Calculated properties

HSE06 on r2SCAN geometries predicts that an In atom (bonded to 5 O at 2.10 to 2.19 Å) in reduced-density amorphous InGaZnO$_{4}$ (ρ = 5.24 g cm⁻³) (no defects, quench #5) (remark: such values missed their lab check, which had only other elements; a learned potential made the glass) has a nuclear quadrupole interaction constant C_Q(¹¹⁵In) of -156 MHz.